Computed values

- La8Sn5As [I-4, No. 82]: r2SCAN DOS at EF 0.84 per eV per atom
- Nb3V2B6 [Cmmm, No. 65]: r2SCAN interband ε2 averaged over 800–2500 nm 39
- Sr2Cu3O5 [Immm, No. 71]: r2SCAN average QTAIM atomic volume of Sr 15.4 Å³, average QTAIM atomic volume of Cu 10.6 Å³, average QTAIM atomic volume of O 12.2 Å³
- AuInGa [P4/nmm, No. 129]: r2SCAN (remark: metallic, and in good metals electrons carry most of the heat) ratio of bulk to shear moduli (K/G) 3.42, longitudinal speed of sound 3.28 km/s, shear-wave speed cs 1.51 km/s, average elastic wave velocity vm 1.70 km/s, characteristic Debye temperature Θ 182 K, κph,min 0.46 W/(m·K)
- KLi2Bi3S6 [C2/m]: r2SCAN cell volume per atom 24.2 A^3/atom
- URuS3 [Pnma, No. 62]: r2SCAN U-projected spin moment magnitude from a calculation with spin-orbit coupling 1.78 Bohr magnetons
- TlCdSbCl6 [P312, No. 149]: r2SCAN+rVV10 shifted to the HSE06 gap photon energy at which the direct absorption coefficient reaches 1 μm⁻¹ 3.93 eV, computed optical absorption onset relative to Eg 0.18 eV, photon energy at which the direct absorption coefficient reaches 10 μm⁻¹ 4.05 eV, absorption coefficient at 589 nm from direct transitions 0.00 per μm, theoretical maximum power conversion efficiency of a 0.5 μm thick solar cell from direct absorption 0.1 %
- Y3ZnAl3Ge2 [P-62m, No. 189]: r2SCAN ε2^inter(0.5 eV) 26, ε2^inter(0.75 eV) 18, ε2^inter(1 eV) 27, ε2^inter(1.25 eV) 26, ε2^inter(1.5 eV) 32, ε2^inter(2 eV) 27
- Ti2TaPb [P4/mmm]: r2SCAN DOS at EF 0.61 per eV per atom
- La4Sn [Imma, No. 74]: r2SCAN average QTAIM atomic volume of La 30.5 Å³, average QTAIM atomic volume of Sn 39.8 Å³
- Nb2MnSi2 [C2/m]: r2SCAN shear elastic modulus 110 GPa, Young's modulus E 274 GPa, transverse contraction ratio 0.25, volumetric mass density 6.70 g/cm3, modulus of hydrostatic compression 182 GPa, universal anisotropy factor AU 0.24
- Ca2Cu15Ag2 [R-3m, No. 166]: r2SCAN Fermi-level DOS projected onto Ca 3d orbitals (per eV per Ca atom) 0.28, Fermi-level DOS projected onto Cu 3d orbitals (per eV per Cu atom) 0.091, Fermi-level DOS projected onto Ag 4d orbitals (per eV per Ag atom) 0.039
- FeTc2F8 [P-1, No. 2]: r2SCAN+U mean Bader charge on iron atoms 1.66 e, mean Bader charge on technetium atoms 1.87 e, mean Bader charge on fluorine atoms -0.67 e
- Zr2Rh2BiSb [Pm, No. 6]: HSE06 computed E_gap 1.42 eV
- YGa4 [Imma, No. 74]: r2SCAN (ρλ)_max (worst transport axis) 19.6 ×10⁻¹⁶ Ω m²
- Sr2GeS4 [Ama2, No. 40]: r2SCAN+rVV10 electron DOS effective mass 0.59 m_0, NC (300 K) 1.1e+19 cm^-3, E_CB2 − E_CB1 0.54 eV, effective hole mass 2.0 m_0, valence-band density-of-states effective mass 2.2 m_0, valence-band effective DOS at 300 K 8.2e+19 cm^-3
- KNiIrBr6 [P312, No. 149]: r2SCAN+U+rVV10 Ni-projected spin moment magnitude from a calculation with spin-orbit coupling 1.63 Bohr magnetons, total spin moment (SOC included) 2.00 μB per formula unit
- Pd5PtAl6 [Immm, No. 71]: r2SCAN R at λ = 450 nm 30 %, R at λ = 550 nm 34 %, R at λ = 633 nm 86 %, R at λ = 650 nm 89 %
- BiS2 [P21]: r2SCAN+rVV10 hole effective mass mh* at 5° from [100] 0.60 m_0, hole mass 5° off the ab-plane normal 0.82 m_0, hole eff. mass (b direction) 1.1 m_0
- La3Te4Br [Pnma, No. 62]: r2SCAN+rVV10 mean Bader charge on lanthanum atoms 1.76 e, mean Bader charge on tellurium atoms -1.13 e, mean Bader charge on bromine atoms -0.73 e
- CsCl-type MnNi: r2SCAN ε2^inter(0.5 eV) 22, ε2^inter(0.75 eV) 4.1, ε2^inter(1 eV) 5.8, ε2^inter(1.25 eV) 9.6, ε2^inter(1.5 eV) 16, ε2^inter(2 eV) 14
- Ta2ZnGa2Al3 [P-4m2]: r2SCAN R at λ = 450 nm 51 %, R at λ = 550 nm 47 %, R at λ = 633 nm 47 %, R at λ = 650 nm 47 %
- Sr2Pd6SnP [R-3m, No. 166]: r2SCAN average QTAIM atomic volume of Sr 20.5 Å³, average QTAIM atomic volume of Pd 22.8 Å³, average QTAIM atomic volume of Sn 22.8 Å³, average QTAIM atomic volume of P 14.3 Å³
- CaYbZn4 [Imm2, No. 44]: r2SCAN real part of the dielectric constant at a wavelength of 633 nm -11, imaginary dielectric function ε2(633 nm) 19
- Ni6InAs [P4/mmm]: r2SCAN lightness in the CIE L*a*b* color space 84, CIE 1976 a* coordinate -1, CIE b* 13, CIELAB chroma C* 13
- FeAm4OS6 [P6_3mc, No. 186]: r2SCAN number of 2p electrons per oxygen atom in filled states 4.6, centroid of the occupied O 2p PDOS (EF = 0) -4.50 eV, number of 3p electrons per sulfur atom in filled states 4.5, centroid of the occupied S 3p PDOS (EF = 0) -2.93 eV
- Tm(OH)2Cl [P21/m]: r2SCAN+rVV10 number of 3p electrons per chlorine atom in filled states 5.5, barycentre of the filled part of the Cl 3p band referenced to the valence band edge Ev -1.48 eV
- KTlRhF6 [P312, No. 149]: r2SCAN electron DOS effective mass 6.7 m_0, NC (300 K) 4.3e+20 cm^-3, gap to the next-higher conduction band in the same spin channel 2.22 eV, effective hole mass 19 m_0, valence-band density-of-states effective mass 18 m_0, valence-band effective DOS at 300 K 1.9e+21 cm^-3
- NaPtPaSe3 [Cmcm]: r2SCAN computed minimum vertical band gap in the presence of SOC 0.45 eV
- Ca4BiSbS [I4mm, No. 107]: r2SCAN with spin–orbit coupling spin-orbit-induced spin splitting in the valence band 20 meV, VB spin-splitting coefficient α 0.45 eV Å, spin splitting of the conduction band 0.00 meV
- Pb2OSe [Pnma]: r2SCAN cell volume per atom 25.4 A^3/atom
- RbNa2Tl3I6 [C2/m, No. 12]: r2SCAN+rVV10 magnitude of CQ(Na) 0.719 MHz, highest ν_NQR(Na) 0.364 MHz